Simulation summary

Formula	Symmetry	Case	Functional	Electron deformation potential [eV]
Na5InS4	P21/m	-	strained cells' levels (r2SCAN, without spin-orbit coupling)	1.2
Ga2SiTe	I-42d, no. 122	-	strained cells' levels (r2SCAN, without spin-orbit coupling)	2.5
columbite-type zinc metavanadate	-	-	strained cells' levels (r2SCAN, without spin-orbit coupling)	0.8
Zn4CdSe4S	I-4, no. 82	temperature: 600, bands: hse06, carriers: electrons, doping: 19	strained cells' levels (r2SCAN, without spin-orbit coupling)	5.9
Zn2CaTe3	Cc, no. 9	-	strained cells' levels (r2SCAN, without spin-orbit coupling)	3.8
SrNb8O14	Pbam	temperature: 600, bands: hse06, carriers: electrons, doping: 19	strained cells' levels (r2SCAN, without spin-orbit coupling)	1.4
defect chalcopyrite In2HgTe4	-	-	strained cells' levels (r2SCAN, without spin-orbit coupling)	3.7
In2BaTe4	Cccm, no. 66	-	strained cells' levels (r2SCAN, without spin-orbit coupling)	0.9
pyrite-type CdSe2	Pa-3, no. 205	-	strained cells' levels (r2SCAN, without spin-orbit coupling)	2.5
SnBaI4	P2/c, no. 13	-	strained cells' levels (r2SCAN, without spin-orbit coupling)	1.4
Al4Y4O11	P1, no. 1	-	strained cells' levels (r2SCAN, without spin-orbit coupling)	2.3
GaZnCuSe3	Cm, no. 8	temperature: 600, bands: hse06, carriers: electrons, doping: 19	strained cells' levels (r2SCAN, without spin-orbit coupling)	6.2